Calculated properties

compound, symmetry, functional, bulk modulus B_0 [GPa]
LiBaInSb2, I-4m2, PET-OMat-S (machine-learned potential), 32